Calculated properties

compound; symmetry; system; method; calculated band gap [eV]
Cl; Cmce; at 8 GPa; HSE06+D3; 4.00